1T-HfSe2
functional: rev-vdW-DF2
remark: doubtful: it includes the strain energy of another functional's geometry
formation energy: -1.3 eV per atom

rhombohedral Ga3PO7 (R3m, no. 160)
functional: PBE
remark: doubtful: it includes the strain energy of another functional's geometry
formation energy: -1.9 eV per atom

trigonal Ga2SeS (P-3m1, no. 164), 2D sheet, 1 layer
functional: LDA
formation energy: -0.6 eV per atom

tetragonal InGa4AsP4 (I-4, no. 82)
functional: PET-OMat-S+D3(BJ) (machine-learned potential)
formation energy: -0.3 eV per atom

tetragonal Ru8Ge2BP (I4mm, no. 107)
functional: PBEsol
formation energy: 0.0 eV per atom

Mn3Pt (P63/mmc)
functional: r2SCAN
formation energy: 0.1 eV per atom

cubic tantalum niobium carbide Ta3NbC4 (Pm-3m, no. 221)
functional: PET-MAD-S 1.6 (machine-learned potential)
formation energy: -0.7 eV per atom

V4Co2Ni2Si3Ge (Fmm2)
functional: BLYP
remark: doubtful: it includes the strain energy of another functional's geometry
formation energy: -0.3 eV per atom

orthorhombic Al3PN2 (Cmc21, no. 36)
functional: LDA
remark: doubtful: it includes the strain energy of another functional's geometry
formation energy: -1.3 eV per atom

monoclinic potassium sodium silver selenide K2Na5AgSe4 (Cm, no. 8)
functional: PBE+D3
remark: doubtful: it includes the strain energy of another functional's geometry
formation energy: -1.0 eV per atom

monoclinic scandium aluminum nitride Sc2AlN3 (P21/m, no. 11)
functional: PBEsol
formation energy: -1.8 eV per atom

rhombohedral lithium magnesium osmium oxide LiMgOs2O6 (R32, no. 155)
functional: AM05
formation energy: -1.4 eV per atom

B2AlAsSb2 (P3m1)
functional: PBEsol
formation energy: 0.2 eV per atom

cubic Ag2O (Pn-3m)
functional: revPBE
formation energy: -0.1 eV per atom
measured: formation enthalpy -30.6 kJ/mol (298 K)

cubic GaB3P4 (P-43m, no. 215)
functional: PBEsol
formation energy: -0.2 eV per atom

Ge3Si (P-4m2)
functional: LDA
remark: doubtful: it includes the strain energy of another functional's geometry
formation energy: 0.0 eV per atom

beta-Ga2O3 (C2/m, no. 12)
functional: PBE
remark: doubtful: it includes the strain energy of another functional's geometry
formation energy: -1.8 eV per atom
measured: formation enthalpy -259.9 kcal/mol, or -2.254 eV/atom (298 K)

monoclinic zirconium titanium tin sulfide ZrTi2SnS8 (Pm, no. 6), 2D sheet, 1 layer
functional: PET-MAD-S 1.6 (machine-learned potential)
remark: doubtful: it includes the strain energy of another functional's geometry
formation energy: -1.3 eV per atom

monoclinic Pb3Sn intermetallic (C2/m, no. 12)
functional: PW91
remark: doubtful: it includes the strain energy of another functional's geometry
formation energy: 0.0 eV per atom

spinel Y2ZnSe4
functional: PBE
formation energy: -1.5 eV per atom

Cs6OBr3Cl (R-3c)
functional: PBE
remark: doubtful: it includes the strain energy of another functional's geometry
formation energy: -1.6 eV per atom

rhombohedral NbSiC2 (R3m, no. 160)
functional: PBEsol
formation energy: 0.1 eV per atom

MgHfN2 (I-42d)
functional: optB88-vdW
remark: doubtful: it includes the strain energy of another functional's geometry
formation energy: -1.7 eV per atom

monoclinic CoPt2Ni3 intermetallic (C2/m, no. 12)
functional: PBE
formation energy: -0.1 eV per atom